Calculated properties

the reaction SiHI2* → SiHI* + I* on Co/Si-terminated CoSi(100) by harmonic transition-state theory on rev-vdW-DF2 (remark: this method missed its lab check on barriers; a bond is so stretched that an adsorbate may be little more than its pieces) => log10 of the backward rate constant in s⁻¹ (300 °C, per site at unit coverages) 11.3
cleavage of adsorbed TiBr4 into adsorbed TiBr3 and one Br adatom on the Si-terminated (021) face of TiSi2 in the C49 structure (lattice constants ordered a < c < b) by harmonic transition-state theory on rev-vdW-DF2 (remark: this method missed its lab check on barriers; the surface itself rearranges; DFT didn't follow the whole path) => log10 of the backward rate constant in s⁻¹ (300 °C, per site at unit coverages) -0.6
the reaction AlClI* → AlCl* + I* on Al/Co-terminated CoAl(110) by harmonic transition-state theory on RPBE//rev-vdW-DF2 => log10 of the backward rate constant in s⁻¹ (300 °C, per site at unit coverages) 9.4
the reaction AlH2(CH2CHCH2)* → AlH(CH2CHCH2)* + H* on Al/Ir-terminated IrAl(110) by harmonic transition-state theory on r2SCAN+rVV10//rev-vdW-DF2 (remark: the same calculation in rev-vdW-DF2 missed its lab check on barriers) => log10 of the backward rate constant in s⁻¹ (300 °C, per site at unit coverages) 11.2, log10 of the reaction probability per collision from the gas (300 °C) 0.0
elementary step Ta(NH2)Cl4(ad) → TaCl4(ad) + NH2(ad) on ε-TaN(10-11) terminated by N atoms by harmonic transition-state theory on RPBE//rev-vdW-DF2 => log10 of the backward rate constant in s⁻¹ (300 °C, per site at unit coverages) 1.2
surface reaction Al(CH3)2(ads) + MoF6(ads) → Al(CH3)2F(ads) + MoF5(ads) on Mo(110) by harmonic transition-state theory on RPBE//rev-vdW-DF2 (remark: a pose with a barely broken bond is lower; only an estimate, as no saddle converged) => log10 of the backward rate constant in s⁻¹ (300 °C, per site at unit coverages) -4.4
conversion of adsorbed Al(C2H5)3Cl and adsorbed RuCl(CO)3 into adsorbed Al(C2H5)2Cl and adsorbed Ru(C2H5)Cl(CO)3 on Al-terminated RuAl(100) by harmonic transition-state theory on r2SCAN+rVV10//rev-vdW-DF2 (remark: the same calculation in rev-vdW-DF2 missed its lab check on barriers; the barrier may be too low, as DFT didn't follow the whole path; the barrier may be far too high, as the path may not begin at the reactant's lowest pose; an earlier saddle may be higher) => log10 of the backward rate constant in s⁻¹ (300 °C, per site at unit coverages) -5.1
reaction Ru(C6H6)(tmm)* → Ru(CH2C(CH)CH2)(C6H6)* + H* on Ru(0001) precovered with 12.6 O per nm², 1.59 nm² cell, tmm: trimethylenemethane by harmonic transition-state theory on rev-vdW-DF2 (remark: this method missed its lab check on clean surfaces' barriers; the barrier may be too low, as DFT didn't follow the whole path) => log10 of the backward rate constant in s⁻¹ (300 °C, per site at unit coverages) 6.3
elementary step AlH(CH3)2Cl* → AlH(CH3)Cl* + CH3* on RhAl(110) with mixed Al/Rh termination by harmonic transition-state theory on RPBE//rev-vdW-DF2 (remark: only an estimate, as no saddle converged) => log10 of the backward rate constant in s⁻¹ (300 °C, per site at unit coverages) 10.7
reaction HCl* + O* → OH* + Cl* on Al-terminated θ-CuAl2(001) by harmonic transition-state theory on rev-vdW-DF2 (remark: this method missed its lab check on barriers; a lower minimum than the products' lies just after the saddle; no saddle, as the path falls straight to the products) => log10 of the backward rate constant in s⁻¹ (300 °C, per site at unit coverages) 7.3
elementary step Nb(CH3)Cl2* + * → Nb(CH3)Cl* + Cl* on NbSi2(10-12) with Si termination by harmonic transition-state theory on r2SCAN+rVV10//rev-vdW-DF2 (remark: the same calculation in rev-vdW-DF2 missed its lab check on barriers) => log10 of the backward rate constant in s⁻¹ (300 °C, per site at unit coverages) 6.9
N2H4* + Cl* → NH2NH* + HCl* on Cu(111) by harmonic transition-state theory on optB88-vdW//rev-vdW-DF2 (remark: the same calculation in rev-vdW-DF2 missed its lab check on barriers; a lower minimum than the products' lies just after the saddle) => log10 of the backward rate constant in s⁻¹ (300 °C, per site at unit coverages) 11.9
the reaction Mo((CH3)3CN)2(NH)* → Mo((CH3)3CN)2* + NH* on Mo/N-terminated β-Mo2N(001) by harmonic transition-state theory on RPBE//rev-vdW-DF2 (remark: the program warned about an electronic state) => log10 of the backward rate constant in s⁻¹ (300 °C, per site at unit coverages) 0.2
*CHOH → *HCO + *H on t-WSi2(112) (tetragonal phase, Si-terminated) by harmonic transition-state theory on optB88-vdW//rev-vdW-DF2 (remark: the same calculation in rev-vdW-DF2 missed its lab check on barriers) => log10 of the backward rate constant in s⁻¹ (300 °C, per site at unit coverages) 0.6
conversion of one adsorbed CCCC to 2 adsorbed C2 species on Ru/Si-terminated, (110)-oriented RuSi with the CsCl crystal structure by harmonic transition-state theory on RPBE//rev-vdW-DF2 => log10 of the backward rate constant in s⁻¹ (300 °C, per site at unit coverages) 4.4
TiF4* + AlI2* ⟶ AlFI2* + TiF3* step at the Al-terminated γ-TiAl (110) slab by harmonic transition-state theory on RPBE//rev-vdW-DF2 (remark: may include the slab's own magnetism) => log10 of the backward rate constant in s⁻¹ (300 °C, per site at unit coverages) 11.2